DFT results

Hf5ZrN6 [P2/m], As substituting for N (site 2 of 4), 1 in 12 by DFT-PBEsol → substitution energy 5.29 eV